Computed values

GGA-PBEsol gives In8CdFe (space group #21) a formation energy of 0.12 eV per atom.
MACE-MPA-0+D3(BJ) (machine-learned potential) gives TiZn2GeO6 (space group #146) a formation energy of -2.14 eV per atom.
PET-MAD-S 1.6 (machine-learned potential) predicts that GeC (space group P63/mmc) (started as P63/mmc) (remark: doubtful: it includes the strain energy of another functional's geometry) has a formation energy of 0.78 eV per atom.
GGA-PBEsol predicts that Sn2In2Cu (space group #15) has a formation energy of -0.02 eV per atom.
SevenNet-l3i5 (machine-learned potential) predicts that SnPb3O4 (space group #74) (remark: doubtful: it includes the strain energy of another functional's geometry) has a formation energy of -1.17 eV per atom.
GGA-PBE gives Zr3Si3N8 (space group #6) a formation energy of -1.10 eV per atom.
MACE-MPA-0 (machine-learned potential) predicts that Ga6AlSb7 (space group Imm2) has a formation energy of -0.16 eV per atom.
PW91 gives ordered PdGe0.25Si0.75 (space group #6) a formation energy of -0.46 eV per atom.
r²SCAN gives GeSi3C3Sn (space group #156) (remark: doubtful: it includes the strain energy of another functional's geometry) a formation energy of 0.35 eV per atom.
PET-OMat-S (machine-learned potential) gives perovskite-type Mn4C a formation energy of -0.05 eV per atom.
PET-OMAD-S (machine-learned potential) predicts that NbCu (space group Pm-3m) has a formation energy of 0.21 eV per atom.
r²SCAN+D3(BJ) gives Mo2La3N3O4 (space group #119) (remark: doubtful: it includes the strain energy of another functional's geometry) a formation energy of -2.28 eV per atom.
PET-OMat-S (machine-learned potential) gives Fe4CdB4Pb (space group #65) a formation energy of 0.01 eV per atom.
LDA predicts that antiperovskite CdCNi3 has a formation energy of -0.03 eV per atom.
GGA-PBE predicts that AgAu (space group #187) has a formation energy of -0.04 eV per atom. Measurements on Ag0.5Au0.5 (alloy, Fm-3m) find a formation enthalpy of -0.95 kcal/mol, or -0.0412 eV/atom (solid solution).
GGA-PBE gives CoEr2S4 (space group #227) a formation energy of -1.73 eV per atom.
PET-MAD-S 1.6 (machine-learned potential) gives CaSbCl (space group Fmmm) a formation energy of -1.49 eV per atom.
LDA gives ReNbS4 (space group #187) (remark: doubtful: it includes the strain energy of another functional's geometry) a formation energy of -0.87 eV per atom.
LDA gives Ag3InSe2 (space group #47) a formation energy of 0.27 eV per atom.
GGA-PBE predicts that cubic perovskite HgCsF3 has a formation energy of -1.99 eV per atom.
GGA-PBE predicts that PbCd3S2Se2 (space group #6) has a formation energy of -0.55 eV per atom.
SevenNet-0 (machine-learned potential) predicts that NbSi2C3 (space group #156) has a formation energy of -0.15 eV per atom.
GGA-PBEsol gives NbTaHf2N4 (space group #187) (20% unlike-species pairs, P-6m2 ordering) a formation energy of -1.61 eV per atom.
rev-vdW-DF2 gives In2PI (space group P-6m2) a formation energy of -0.14 eV per atom.